MgZnO₂ (Pmc2₁) with 6.25% Zr substitution for Mg (1.3×10²¹ cm⁻³), neutral dopants arranged periodically in an ordered alloy, fixed undoped r2SCAN cell, without spin-orbit interaction by TASK on r²SCAN geometries (remark: the same calculation in HSE06 missed its lab check) → Fermi energy measured from the top of the valence band 5.059 eV, absorption-edge blueshift 1.304 eV, electron effective mass from the plasma frequency 0.613 m_0, unscreened Drude plasma energy 2.44 eV
lithium niobate [#161], (101̄1)-oriented surface, LiNbO₃-structured slab, 16.9 Å thick, cut with steps, 5.50 by 9.11 Å periodic cell, inter-axis angle 94°, on one of the two faces, the Li atom 1.09 Å below the topmost atom by r2SCAN meta-GGA (remark: may depend on the slab's thickness; the slab may have begun to change phase, so it may depend on the thickness) → QTAIM atomic charge 0.91 e, d_min(Li-O) 1.936 Å